Compound & Symmetry & Case & Functional & Remark & Transition level above valence band (+2/0) [eV] & Transition level below conduction band (+2/0) [eV] \\
\hline
CaSeO4 & I4_1/a & Ca_i defect & HSE & further charges may be stable & 3.47 & 2.30 \\